Calculated properties

the reaction Ti(CH3)2(NH3)Cp2* → Ti(CH3)(NH3)Cp2* + CH3* on N/Ti-terminated TiN(100) was studied in rev-vdW-DF2 (remark: this method puts whole depositions too far uphill), where its Δ_rE for separately adsorbed species equals -0.29 eV.

Within LAK on r²SCAN geometries, an In atom (bonded to 5 O; 3.89 Å from the defect) at interstitial H (charge +1; as a hydroxyl; nearest metals Ga at 2.3 Å, Ga at 2.4 Å, Ga at 2.7 Å, Ga at 2.8 Å and In at 2.9 Å) in amorphous In-Ga oxide (In:Ga = 1:1) (remark: such values missed their lab check, which had only other elements; a learned potential made the glass) is found to have a ¹¹⁵In quadrupolar coupling constant C_Q of 262 MHz.

An ordered monolayer of the carboxylic acid C11H5F17O2 (R-COOH → RCOO* + ½ H2, R = 1H,1H,2H,2H-perfluorodecyl) on bare Ni(111) (2.4 molecules per nm², 1 per cell) was studied in optB88-vdW on rev-vdW-DF2 geometries (remark: not checked against measurements; uncertain by about 0.2 μB), where its adsorption-induced change in the spin magnetic moment of the ferromagnetic slab equals 0.2 μB per molecule.

W incorporated on the Hf sublattice complexed with interstitial O in monoclinic HfO2 [P21/c] (charge +1, spin 1/2, about C1 symmetry, nucleus: W with 7 O at 1.87 to 2.29 Å, part of the defect, 3.72 Å from the atom with the most spin) was studied in DD-PBE0 on HSE06 geometries (remark: this charge is never the stable one), where its N↑ − N↓ in the atom's Voronoi cell equals 0.000 electrons.

An O atom (bonded to 2 In and 2 Ga; 2.44 Å from the defect) at an O vacancy with one H 2.8 Å away (charge -1; as H on metal; the missing O was bonded to 2 In and 2 Ga; the metals nearest to the vacant site are In at 1.8 Å, Ga at 1.9 Å, In at 2.2 Å, Ga at 2.5 Å and Ga at 3.6 Å) in amorphous In-Ga oxide (In:Ga = 2:1) was studied in r2SCAN (remark: such values missed their lab check; a learned potential made the glass; metals trap two of the electrons, and in HSE06 such forms are almost never as stable as charge +1; includes a lasting rearrangement of the glass), where its ¹⁷O quadrupole coupling constant (C_Q) equals -2.94 MHz and its electric field gradient asymmetry parameter equals 0.71.

The band of the symmetric W-F stretch of F bonded to W (one mode per cell) at the reacting site after the step WF5* → WF4* + F* (earlier: WF6 dissociates at its bond to F) on clean Ru(0001) surface (lateral cell size 1.0 nm²) was studied in rev-vdW-DF2 (remark: the product may have lower forms), where its bond length averaged over the stretching bonds equals 1.859 Å.

Within PBEsol, the band of the Si-O stretch of OH bonded to Hf and Si (mixed with the bend of OH bonded to Si; motion of the slab's own bonds; 2 modes per cell) at the reacting site after the step O-HfCl3* + H2 → O-HfHCl2* + HCl (earlier: HfCl4 binds at O-H and loses Cl as HCl) on Q³ α-cristobalite SiO2(101) surface (4.9 SiOH nm⁻²) (lateral cell size 1.6 nm²) (remark: the product may have lower forms) is found to have a bond length averaged over the stretching bonds of 1.689 Å.

An O atom (bonded to 2 Ga and 1 Zn at 1.83 to 2.02 Å) in amorphous Ga-Zn-O with Ga:Zn = 1:5 (pristine, quenched model 4) was studied in HSE06 on r²SCAN geometries (remark: such values missed their lab check; a learned potential made the glass; the sign means little, as η is near 1), where its ¹⁷O quadrupole coupling constant (C_Q) equals -4.84 MHz.

F on O's site in amorphous In-Ga-Zn oxide (In:Ga:Zn = 10:1:1) (charge +1, as a fluoride ion, with F bonded to Ga at 2.02 Å, Zn at 2.13 Å, In at 2.22 Å) was studied in r2SCAN (remark: a learned potential made the glass), where its ω_max of the defect (harmonic, host fixed) equals 384 1/cm and its QTAIM charge of that F atom equals -0.80 e.

The reaction N-Zr(C5H5)(NH2)(NMe2)* + NH3 → N-Zr(C5H5)(NH2)2* + HNMe2 (co-reactant's ligand exchange; following N-H* + ZrCp(NMe2)3 → N-Zr(C5H5)(NMe2)2* + HNMe2 and then N-Zr(C5H5)(NMe2)2* + NH3 → N-Zr(C5H5)(NH2)(NMe2)* + HNMe2; the grafted Zr is bonded to one NH of the surface) on β-Si3N4(0001) with 6.0 NH2 and 6.0 NH per nm² (1.50 nm² cell) was studied in transition-state theory on HSE06-D3(BJ)//r²SCAN+rVV10 with a ωB97M-V cluster correction (remark: r2SCAN+rVV10 missed its lab check on barriers), where its log10 k for the surface reaction of the adsorbed reactant (k in s⁻¹, 300 °C) equals 4.3 and its log10 k for the surface reaction of the adsorbed reactant (k in s⁻¹, 400 °C) equals 5.5.

Y incorporated on the La sublattice in hexagonal La2O3 [P-3m1] (charge -1, spin 1/2, about Cs symmetry, nucleus: La with 7 O at 2.37 to 2.90 Å, 3.73 Å from the atom with the most spin, mean of 2 alike) was studied in PBEsol on HSE06 geometries (remark: the defect's images may have set the spin's place), where its N↑ − N↓ in the atom's Voronoi cell equals 0.071 electrons.

Interstitial C in CoTi [Pm-3m] (under 1 bar each of CH4 and H2, if no compound forms) was studied in PBEsol on rescaled r²SCAN geometries (remark: not checked against measurements; run without spin, though r2SCAN and PBEsol would make the crystal ferromagnetic; beyond the dilute limit, so only a formal value), where its common logarithm of the equilibrium C-to-host atom ratio in solid solution at 100 °C equals 3.7, its common logarithm of the equilibrium C-to-host atom ratio in solid solution at 400 °C equals 4.4 and its common logarithm of the equilibrium C-to-host atom ratio in solid solution at 800 °C equals 5.0.

Within ωB97M-V/C-PCM//B3LYP-D4, the aqueous cleavage of the Ge-Si bond of Ge(SiH3)(OH)2-SiH3 (a cluster model of SiGe) by HF (6 further explicit waters, etchant at 1 mol/L, associative path) (remark: this method missed its lab check) is found to have a ΔG of the product complex vs. separated reactants (25 °C) of -18.5 kJ/mol.

Within r2SCAN, an extra Ni atom in amorphous TiO2 (charge +3, mean over cells' lowest sites) (remark: a learned potential made the glass) is found to have a net Bader charge of Ni of 1.46 e and a total spin moment M_tot of 1 Bohr magnetons.

Within DD-PBE0 on HSE06 geometries, vanadium incorporated on the Si sublattice in sinoite (Si2N2O) (net charge -1, spin quantum number 1, approx. C1 local symmetry) is found to have a total spin population on the N atoms of 0.09 electrons, a total spin population on the O atoms of 0.03 electrons, a total spin population on the Si atoms of 0.05 electrons and a total spin population on the V atoms of 1.84 electrons.

A top Y atom (originally bonded to 3 O and 3 F) carrying 1 NMe2 (the surface has 1 F fewer) on fluorinated bixbyite Y2O3(111), with 3.1 F per nm² (1.94 nm² cell) was studied in r²SCAN+rVV10, where its Bader charge of the Y atom equals 2.22 e, its Σq_Bader over the ligands equals -0.76 e, its displacement of the Y atom toward the vacuum equals 0.03 Å, its bond length from the Y atom to its nearest bonded surface atom equals 2.18 Å and its number of bonds anchoring the yttrium atom to the surface that remain equals 5.

gaseous WOCl4(PMe3) (name: tetrachlorooxo(trimethylphosphine)tungsten) was studied in G0W0@ωB97X-D3(BJ)//ωB97X-D3(BJ) (remark: not checked against measurements), where its binding energy of occupied level 7 counted down from the HOMO, degenerate levels counted once equals 11.5 eV, its binding energy of occupied level 8 counted down from the HOMO, degenerate levels counted once equals 12.1 eV, its binding energy of occupied level 9 counted down from the HOMO, degenerate levels counted once equals 12.4 eV, its binding energy of occupied level 10 counted down from the HOMO, degenerate levels counted once equals 12.6 eV, its binding energy of occupied level 11 counted down from the HOMO, degenerate levels counted once equals 12.9 eV and its binding energy of occupied level 12 counted down from the HOMO, degenerate levels counted once equals 13.0 eV.

Within r2SCAN, In migration by the interstitial mechanism in Nb2N [P-31m] is found to have a Bader charge on In in the most stable configuration of -0.86 e, a μ(In) in the lowest-energy state of 0 Bohr magnetons, a relaxation volume in the lowest-energy state of 28.1 Å3, a shortest In-Nb distance in the lowest-energy state of 2.49 Å and a shortest In-N distance in the lowest-energy state of 3.06 Å.

A freestanding 0.57-nm-thick (001)-oriented thin film of tetragonal TaP [I41md] (asymmetric slab of 4 atomic layers, ordered N adlayer (9 atoms/nm²) on the Ta-terminated top surface) was studied in PBEsol on rescaled r²SCAN geometries, where its N(E_F) per atom of the conductor equals 0.890 states/(eV atom).

A Ga atom (bonded to 4 O; 1.56 Å from the defect) at an O vacancy (charge +2; the missing O was bonded to 3 Ga; nearest metals Ga at 1.6 Å, Ga at 2.2 Å, Ga at 2.6 Å, Ga at 3.3 Å and Ga at 3.4 Å) in amorphous Ga-Zn-O with Ga:Zn = 5:1 was studied in LAK on r²SCAN geometries (remark: such values missed their lab check; a learned potential made the glass; includes a lasting rearrangement of the glass), where its ⁷¹Ga quadrupolar coupling constant C_Q equals 20.2 MHz.

Within r²SCAN+rVV10, zb-GaN (F-43m) (110) free-standing film of 10 cation layers (Miller indices referred to a 4.5 × 4.5 × 4.5 Å cell, 2×2 surface cell, 3 HF adsorbed per 57 Å² cell on each surface) (remark: not checked against measurements; sensitive to the arrangement of H; the k-mesh can miss a band edge) is found to have an E_vac − E_CBM(bulk) averaged over both faces of 5.34 eV.

the gas-phase reaction Ru(CO)4(NMe3) → Ru(CO)4 + NMe3 was studied in a collision-limit estimate on PBE0-D3(BJ) (remark: not checked against measurements), where its upper-limit estimate of log10(k_∞ / s⁻¹) at T = 200 °C equals 8.8.

An O atom (bonded to 2 Al at 1.67 to 1.68 Å with an angle of 159°; 2.4 Å into the amorphous Al2O3 from the interface) in a stack of orthorhombic HfO2(100) slab supported on non-crystalline Al2O3 was studied in HSE06 ΔSCF (remark: atoms' shifts narrowly missed their lab check; one small model of the interface), where its O 1s core-level shift with respect to the mean binding energy in the a-Al2O3 interior equals -1.19 eV.

gaseous CH2=CF (name: 1-fluorovinyl radical) was studied in binary-encounter-Bethe (BEB) theory on G0W0 levels//ωB97X-D3(BJ) (remark: not checked against measurements), where its total ionisation cross section σ_ion for 12 eV electrons equals 0.166 Å², its total ionisation cross section σ_ion for 15 eV electrons equals 0.581 Å², its total ionisation cross section σ_ion for 20 eV electrons equals 1.50 Å², its total ionisation cross section σ_ion for 30 eV electrons equals 3.24 Å², its total ionisation cross section σ_ion for 50 eV electrons equals 4.91 Å² and its total ionisation cross section σ_ion for 70 eV electrons equals 5.43 Å².

TS2 of H2O2-mediated oxidation of the In-P bond in the In(OH)2(H2O)-PH2 cluster (InP model) in aqueous solution (no further explicit waters, etchant at 1 mol/L, multistep oxidation; at this point: In-O forms and H transfer) was studied in B3LYP-D4/C-PCM, where its d(In–P) for the bond to the leaving group equals 2.636 Å, its magnitude of the imaginary wavenumber equals 892 1/cm, its bond-forming In–O distance equals 2.446 Å and its angle between the incoming and leaving groups at the reaction center equals 156 degrees.

Within HSE06 ΔSCF on r²SCAN+rVV10 geometries, an F atom (in F3S; bonded to S; F-S 1.60 Å) of reacted SF4 (split into F3S (on O) and F (on Al)) on clean α-Al2O3(0001) (coverage 0.73 × 10¹⁴ cm⁻²) (remark: not checked against measurements; other products may be lower) is found to have a ΔBE F 1s vs. gaseous SF4 reference averaged over 4 F atoms bonded to S of -1.85 eV.

Sn on Ga's site at the As core of the Lomer edge dislocation in GaAs [F-43m] (Burgers vector 1/2⟨110⟩, line along ⟨110⟩, glide plane (001), core structure: 5/7 ring, one defect per 16.0 Å of line) was studied in r2SCAN (remark: the crystal between the cell's cores is strongly sheared), where its distance between Sn and its closest neighboring atom at the core, charge +1 equals 2.56 Å, its Löwdin atomic charge of Sn at the dislocation core (defect charge state +1) equals 0.49 e, its distance of the lowest-energy site from the dislocation core centre, charge state +1 equals 9.6 Å and its excess Voronoi volume, in the undecorated dislocation core, of the lowest-energy site for defect charge +1 equals 1.2 %.

an O vacancy with added 2 H near the interface of SiO2 on the polar faces of GaN (2.5 Å into the amorphous SiO2 from interface 1, the Ga face, (0001), of GaN against SiO2) was studied in HSE06 (remark: one site in one model; the passivant doesn't stay bonded at the defect; the defect moves or rebonds away from this site), where its integrated spin density in charge state +4 equals 0.00 Bohr magnetons.

Within RPBE on r²SCAN geometries, In_W in a-W64B20N16 (averaged over the different sites) (remark: not checked against measurements; a learned potential made the glass; only 1 site gave a value; sites were chosen for an easy hop of the host's atom) is found to have a solute–vacancy binding energy for an adjacent W vacancy (positive = attraction) of 0.94 eV, a vacancy-mediated migration barrier into an adjacent W vacancy of 0.19 eV and an activation energy of the vacancy hop relative to that of W itself (difference in barriers minus vacancy binding) of -1.53 eV.

Within spin-polarized r²SCAN+rVV10 on geometries relaxed without spin, a short-circuited TiN(111)/HfO2(001)/TiN(111) capacitor with a polar Pca2_1 film and Ti-terminated electrodes (8 cation planes thick, rock-salt TiN strained to fit the film, abrupt single-domain model, polarization counted from cubic fluorite, with 1/2 O removed for each outermost cation at its top interface) (remark: not checked against measurements) is found to have an energy difference between the two polarisation directions (upward minus downward) of -0.03 J/m^2.

Within PBEsol ΔSCF on r²SCAN+rVV10 geometries, an F atom (bonded to C, and to Al of the surface; F-C 1.50 Å, F-surface Al 1.95 Å) of intact adsorbed hexafluoroacetylacetone (enol) on clean AlN(10-10) (coverage 1.08 × 10¹⁴ cm⁻²) (remark: not checked against measurements; at best metastable, as a reacted form is lower) is found to have a F 1s XPS chemical shift from F in the 1.32 Å F–C bond of gas-phase hexafluoroacetylacetone (Hhfac) of -1.63 eV.

Cl trapped at a vacancy of O in IrO2 [P42/mnm] was studied in PBEsol on rescaled r²SCAN geometries (remark: not checked against measurements), where its common logarithm of the vacancy content per matrix atom that puts half of the Cl in Cl–vacancy complexes at 100 °C equals -86.2, its common logarithm of the vacancy content per matrix atom that puts half of the Cl in Cl–vacancy complexes at 400 °C equals -47.5 and its common logarithm of the vacancy content per matrix atom that puts half of the Cl in Cl–vacancy complexes at 800 °C equals -29.6.